{"formula": "CuPt-ordered InP0.5As0.5", "case": "ε_[0001] = -1%, uniaxial", "xc": "PBEsol", "volume [Å³/atom]": 27}